DFT results

With r²SCAN+rVV10, we obtain for a NiGe(001)/rhombohedral Al$_2$O$_3$(01$\bar{1}$2) junction a shortest distance across of 1.92 Å and an interface dipole of 0.774 eV.

With r²SCAN+rVV10, we obtain for a TiSi$_2$(010) (Cmcm)/ZnO(10$\bar{1}$0) junction a shortest distance across of 1.92 Å and an interface dipole of -0.268 eV.

Calculations on K$_3$OI(100) on a GaAs(110) substrate with r²SCAN+rVV10 with HSE06 band edges yield a valence offset (film less substrate) of -0.0345 eV and a conduction offset (film less substrate) of 1.01 eV.

With r²SCAN+rVV10, we obtain for LaBN$_2$ [P$\bar{1}$] a shear modulus of 63 GPa and a Young's modulus of 163 GPa.

Calculations on a SrGa$_4$(103)/Ag$_2$ZnSnS$_4$(103) junction with r²SCAN+rVV10 (remark: this method failed a lab check: work of separation) yield a work of separation of 1.15 J/m².

Calculations on a SrMoO$_4$(001)/LaCuOS(102) junction, fit 2 with r²SCAN+rVV10 yield a work of separation of 0.723 J/m², a shortest distance across of 2.14 Å and an interface dipole of 0.240 eV.

Calculations on the Ga$_{0.75}$In$_{0.25}$P/Al$_{0.8125}$Ga$_{0.1875}$As$_{0.125}$P$_{0.875}$ heterojunction, (110) orientation, at the in-plane lattice constant of GaP with HSE06+SOC yield an electron barrier from the first layer into the second of -0.261 eV, a hole barrier from the first layer into the second of 0.514 eV, a calculated first layer's gap of 1.80 eV and a calculated second layer's gap of 2.05 eV.

With r²SCAN+rVV10 with HSE06 band edges, we obtain for an Au(111) coating on La$_2$SiO$_5$(100) an electron barrier of 3.74 eV.

With r2SCAN, we obtain for Pt on a GaSb(100) substrate an interface energy of -1.38 J/m².

Calculations on a Li$_2$O(111)/LiNbO$_2$(0001) junction with r²SCAN+rVV10 yield a work of separation of 1.42 J/m², a shortest distance across of 1.86 Å and an interface dipole of 0.996 eV.

With r²SCAN+rVV10, we obtain for P4/mmm TiAl(001) on Ia-3 Y2O3(110) a shortest distance across of 1.88 Å and an interface dipole of 3.19 eV.

Calculations on GdNbO$_4$(010) on a 4H SiC(11$\bar{2}$0) substrate with r²SCAN+rVV10 with HSE06 band edges (remark: 4f levels left out) yield a valence offset (film less substrate) of -2.70 eV and a conduction offset (film less substrate) of -0.653 eV.

With r²SCAN+rVV10 with HSE06 band edges, we obtain for CdZnTe$_2$(100) [zincblende (110)] on a Sb$_2$S$_3$(100) substrate a valence offset (film less substrate) of 0.707 eV and a conduction offset (film less substrate) of 0.451 eV.

With r²SCAN+rVV10, we obtain for an In(101)/Hf$_5$Ge$_3$(10$\bar{1}$0) junction a work of separation of 2.61 J/m², a shortest distance across of 2.74 Å and a contact potential of 0.180 eV.

Calculations on a rock-salt NbN(100)/V$_6$Si$_5$(110) junction with r²SCAN+rVV10 yield a work of separation of 2.56 J/m², a shortest distance across of 1.96 Å and a contact potential of -1.70 eV.

Calculations on an Au(111)/Ba$_2$ZnBi$_2$(010) junction with r²SCAN+rVV10 yield a shortest distance across of 2.89 Å and an interface dipole of 2.61 eV.